Simulation summary

the reaction Ni(tmeda)(C2H5)Cl* → Ni(tmeda)Cl* + C2H5* on Al-terminated NiAl(100), tmeda: tetramethylethylenediamine by RPBE//rev-vdW-DF2 (remark: a bond is so stretched that an adsorbate may be little more than its pieces; a pose with a barely broken bond is lower; no saddle, as the path falls straight to the products; the top lies below the separated reactants or products) => E_max(proposed path) − E(adsorbed reactant) -0.29 eV
elementary step MoO2Br2* → MoOBr2* + O* on NH-covered Mo(321) with 12.6 preadsorbed NH per nm², surface cell area 1.11 nm² by rev-vdW-DF2 (remark: this method missed its lab check on clean surfaces' barriers; it may split as it lands; a ligand has nearly left the adsorbed molecule; the barrier may be far too high, as the top wasn't joined to the reactant; no saddle, as the path falls straight to the products) => E_max(proposed path) − E(adsorbed reactant) 0.71 eV